Simulation summary

r2SCAN predicts that Ca₂Pt₄ZnSn₃ (P4̄m2) has a Ca-3d N(EF) per eV per Ca atom of 0.42, a Pt-5d N(EF) per eV per Pt atom of 0.40, a Zn-3d N(EF) per eV per Zn atom of 0.010, a Sn-5s N(EF) per eV per Sn atom of 0.050 and a Sn-5p N(EF) per eV per Sn atom of 0.59.
r2SCAN gives Li₃Ce₃PaS₈ (R3̄m) an effective mass of conduction electrons within the a–b plane of 3.4 m₀ and an electron effective mass along the c axis of 1.5 m₀.
r2SCAN gives Rb2Mg3CdF12 (R-3m) a Cd magnetic moment of 0.31 μ_B.
r2SCAN+rVV10 predicts that Cs₃KAg₂Sb₂ (Pm) has a me* along b of 0.30 m₀, an effective electron mass at 6° to the a direction of 0.56 m₀ and an electron effective mass at 6° from the normal to the ab plane of 1.2 m₀.